Calculations on an O atom (bonded to 1 Ga and 3 Zn; 3.41 Å from the defect) at interstitial H (charge +1; as a hydroxyl; nearest metals Zn at 2.3 Å, Ga at 2.4 Å, Ga at 2.7 Å, Zn at 2.8 Å and Zn at 3.2 Å) in a-InGaZnO (In:Ga:Zn = 1:1:4) with r²SCAN (remark: not checked against measurements; a learned potential made the glass; includes a lasting rearrangement of the glass; without the cell's charged background, about 0.2 eV higher per unit of positive charge; with the core hole its sign may differ) yield an initial-state O 1s core-level binding energy shift relative to the O average in the defect-free film of 0.15 eV and an initial-state O 1s core-level binding energy shift relative to the same atom in the defect-free structure of 0.24 eV.
With r²SCAN, we obtain for an interstitial O2 molecule in amorphous In-Ga-Zn oxide (In:Ga:Zn = 3:1:2) (charge -2, as a peroxide ion, with O bonded to Zn at 1.91 Å, and O bonded to Zn at 1.93 Å, Zn at 1.97 Å) (remark: a learned potential made the glass; in a larger cell the conduction band may take its electrons) a distance between the two bonded oxygen atoms of 1.485 angstrom, a wavenumber of the highest harmonic normal mode of the defect in a frozen host of 870 cm⁻¹ and a ⟨q_Bader⟩ of those O atoms of -0.71 e.
With r²SCAN, we obtain for a Ga atom (bonded to 4 O at 1.79 to 1.88 Å) in InGaZnO4 (amorphous) (melt-quench model no. 5, without defects) (remark: such values missed their lab check; a learned potential made the glass) a NQCC C_Q for Ga-71 of 19.0 MHz and a quadrupolar asymmetry parameter η_Q of 0.33.
Calculations on the reaction [C4H9O3P]H* + Hf(NMe2)4 → [C4H9O3P]Hf(NMe2)3* + HNMe2 (Hf(NMe2)4 = tetrakis(dimethylamido)hafnium) at a full inhibitor layer of butylphosphonic acid (bound by BuPO3H2 + OH* → PC4H10O3* + H2O; 4.7 per nm²) on amorphous Ta2O5 with 4.7 OH per nm² (1.27 nm² cell) with rev-vdW-DF2//r2SCAN+rVV10 (remark: not checked against measurements; an unconfirmed saddle; one patch of a glass that a learned potential made; the slab has a lower form) yield a transition-state level, with the zero of energy at the separated reactants of 0.48 eV and an activation energy from the adsorbed state of 1.11 eV.